r2SCAN+rVV10 predicts that P21/c-phase ZrO2 doped with tantalum (12.5% of cation sites), charge-balanced by cation vacancies (3.12% of cation sites) (unstressed, disorder represented by a single Zr27Ta4O64 quasirandom cell) has an average effective coordination number of Ta of 5.9, a mean bond length at Ta sites of 2.015 Å, an average effective coordination number of Zr of 6.7, a mean bond length at Zr sites of 2.138 Å, an average effective coordination number of O of 3.3 and a mean bond length at O sites of 2.120 Å.